Calculated properties

stannite Cu2HgGeS4 [I-42m], Mn_Cu defect, 1-in-8 replacement | TM (remark: doubtful: it includes the strain energy of another functional's geometry) | substitution energy E_sub: 0.22 eV
MgMnIn4Se8 [R3m], S substituting for Se (next to 3 In and 1 Mg), 1 in 16 | DFT-PBEsol (remark: not the ground state) | substitution energy E_sub: -0.24 eV